DFT results

| Compound | System | Functional | Remark | Energy relative to the bulk rutile (P42/mnm) phase [meV per cation] |
|---|---|---|---|---|
| 2-cation-layer free-standing (001) slab of α-PbO2-structured TiO2 (Pbcn) | Miller indices referred to a 4.5 × 5.5 × 4.9 Å cell, clean surface | r2SCAN+rVV10 | not checked against measurements; the film left that phase as it relaxed, and what it became depends on the search; these methods wrongly put other TiO2 phases below rutile | 881.9 |